DFT results

crystal, space group, theory, electron band mass [mₑ]
tetragonal Cd2Ge7O16, No. 117, DFT-r2SCAN, 0.31
orthorhombic Li2ScAlS4, No. 74, DFT-r2SCAN, 0.81
trigonal Cs3KCu2Cl6, No. 164, r2SCAN+rVV10, 0.58
triclinic Sr8Ga16S31, No. 1, DFT-r2SCAN, 3.40